First-principles data

DFT-PBE run on hexagonal ordered Hg₀.₅Zn₀.₅Te in P6₃mc (remark: doubtful) finished: elastic constant C44 = 14.11 GPa, Poisson's ratio from the Hill-averaged bulk and shear moduli = 0.327, longitudinal acoustic velocity (polycrystalline average) = 2.957 km s⁻¹, speed of sound (shear waves, polycrystal) = 1.500 km s⁻¹, Debye characteristic temperature from elastic data = 155.8 K
DFT (r2SCAN) run on orthorhombic Ti₃V₂N₅ in Immm, uniaxial strain ∥ [100]: -1.5% finished: volume = 9 Å3/atom
PW91 run on TiSe in Pm-3m finished: calculated band gap = 0.0 eV
SevenNet-0 (machine-learned potential) run on cubic ordered LiZnAs₀.₂₅P₀.₇₅ in P-43m finished: ΔEf = -0.5 eV per atom
DFT (LDA) run on hexagonal MgSc₂C₂ in P-6m2, +1% (0001) biaxial strain (remark: doubtful) finished: softest optical mode frequency at q = 0 (negative if unstable) = 116.3 cm^-1
PET-OMat-S (machine-learned potential) run on LaNi3 in R-3m, +2% uniaxial strain along [1-100], other dimensions held finished: energy relative to the unstrained structure = 3.050 meV atom⁻¹, σ (uniaxial, tension positive) = 3.125 GPa
WC run on tetragonal Al₂Ir in P4/mmm finished: ΔEf = -0.6 eV per atom
DFT (r2SCAN) run on tetragonal La₃Ge₂N₃O₄ in I-4m2 finished: ΔEf = -2.0 eV per atom
HSE06@PBE run on rhombohedral Al4C3 in R-3m, +0.8% biaxial strain in the (0001) plane finished: calculated band gap = 2.3 eV [observed: unstrained Al4C3 (R-3m): band gap 2.0 eV (approximate value)]
DFT-PBE run on orthorhombic Al₃PN₂ in Cmc2₁, uniaxial strain ∥ [001]: -4.5% finished: energy relative to the unstrained structure = 18.41 meV atom⁻¹, σ (uniaxial, tension positive) = -9.458 GPa
vdW-DF-C09 run on tetragonal BaSnO₂ in P4/nmm finished: electron effective mass = 1.03 m₀
DFT (r2SCAN) run on B1 KBr, pressure: 2 GPa finished: a = 6.397 angstrom, ρ = 3.020 g/cc, average nearest-neighbor distance = 3.198 angstrom, shortest Br–neighbor distance in the first coordination shell = 3.198 angstrom, maximum first-shell Br–neighbour separation r_max = 3.198 angstrom, ΔV/V = -9.293 % [observed: KBr (Fm-3m) at ambient pressure: density 2.756 g/cm³ (single crystal); KBr (NaCl type, Fm-3m) at ambient pressure: a = 6.6 Å (298 K)]